First-principles data

Within r2SCAN+rVV10, a surface Al atom (bonded to 6 Ni and 2 Al, and to N of the adsorbate; 0.2 Å above the adsorbate-free surface's top heavy atom) beside intact adsorbed HNMe2 on clean NiAl(110) surface (coverage 1.08 per nm²) is found to have a shortest bond length Al-Ni of 2.50 Å, a longest bond length Al-Ni of 2.73 Å, a shortest bond length Al-Al of 2.87 Å, a longest bond length Al-Al of 2.90 Å and a bond length Al-N (to the adsorbate) of 2.11 Å.